Simulation summary

NiSi in Pnma, (100) surface, MnP-type structure, axes b < a < c, 15.3 Å slab, cut between atomic planes 0.87 Å apart, with Ni outermost on one side and Si on the other, reconstructed in a cell of 5.56 × 6.69 Å, on the side cut with Ni outermost, for the Ni atom 0.50 Å below the outermost atom
functional: r²SCAN
remark: r2SCAN probably overstates the clean faces' magnetism
partial charge from Bader analysis: -0.35 e
nearest Ni–Si separation: 2.204 Å

TaN (tantalum nitride) in P-6m2, (11-20) surface plane, WC-type structure, 16.1 Å slab, with a stepped cut in a cell of 2.88 × 10.17 Å, on one of the slab's two faces, for the Ta atom 1.46 Å below the outermost atom
functional: r²SCAN
remark: r2SCAN probably overstates the clean faces' magnetism
partial charge from Bader analysis: 2.03 e
nearest Ta–N separation: 2.129 Å

WSi2 in I4/mmm, (100) surface, C11b structure, 16.1 Å slab, with a stepped cut in a cell of 3.21 × 15.60 Å, for the outermost Si atom
functional: r²SCAN
partial charge from Bader analysis: -0.13 e
closest Si–Si separation: 2.513 Å

AuAl2 (purple plague) in Fm-3m, (100) surface plane, fluorite-type structure, 18.0 Å slab, with a stepped cut in a cell of 4.25 × 8.49 Å, for the outermost Au atom
functional: r²SCAN
partial charge from Bader analysis: -1.80 e
nearest Au–Al separation: 2.457 Å

HfO2 (hafnium oxide) in P2_1/c, (001) surface plane, baddeleyite structure, axes a < b < c, β = 100°, 15.6 Å slab, cut between atomic planes 0.21 Å apart, with O outermost on both sides, reconstructed in a cell of 5.11 × 10.36 Å, on one of the slab's two faces, for the O atom 0.35 Å below the outermost atom
functional: r²SCAN
partial charge from Bader analysis: -1.26 e
nearest O–Hf separation: 1.943 Å